Computed values

- Ga4Al4P3As5 [Pm], +1.6% uniaxial strain along [010], other dimensions held: r²SCAN mean electron mass 0.18 m_e
- HfSi3C4 [P3m1], at 1.5 GPa: GGA-PBEsol mean electron mass 0.42 m_e
- Bi2S3, isolated sheet, +1% biaxial strain in its plane: r²SCAN mean electron mass 0.24 m_e
- Sn2HfGeSi2N8 [Pm]: GGA-PBEsol mean electron mass 0.32 m_e
- Pb3ZrTi2O9 [P4mm], +3% biaxial strain in the (001) plane, other dimensions held: GGA-PBEsol mean electron mass 0.90 m_e
- ScCu3Se3 [R-3], at 5 GPa: GGA-PBEsol mean electron mass 0.82 m_e
- Hf2ZrSiO8 [I-4m2], +1.5% biaxial strain in the (001) plane, other dimensions held: vdW-DF-cx mean electron mass 0.59 m_e
- YGa2N3 [C2/c]: GGA-PBEsol mean electron mass 0.18 m_e
- pyrochlore La2Zr2O7, +4.5% uniaxial strain along [001], other dimensions held: GGA-PBE mean electron mass 0.93 m_e
- ordered Sn0.2Si0.8C [R3m], +1% biaxial strain in the (0001) plane: GGA-PBE mean electron mass 0.38 m_e
- ordered WS0.5Se1.5, isolated sheet: r²SCAN (remark: doubtful) mean electron mass 0.42 m_e
- Mg2PBr [R3m], -3% biaxial strain in the (11-20) plane, other dimensions held: GLLB-SC mean electron mass 0.28 m_e
- GaAlP2 [Cm], +2.4% uniaxial strain along [010], other dimensions held: mBJ (remark: doubtful) mean electron mass 0.37 m_e
- Al3PAs2 [Cmc21], +3% uniaxial strain along [010]: rSCAN mean electron mass 0.32 m_e
- WMoS2Se2 [P-6m2]: DFT-LDA mean electron mass 0.48 m_e
- SiC [P3m1]: revPBE mean electron mass 0.36 m_e; vs expt.: SiC (phase not stated): electron mass = 0.6 m_e (mean value)